According to TM, Al4P3N (Pm-3m) (remark: doubtful: the cell and its end members may not have kept one structure) has a mixing enthalpy with respect to Fm-3m AlN and Fm-3m AlP of 381.0 meV/atom.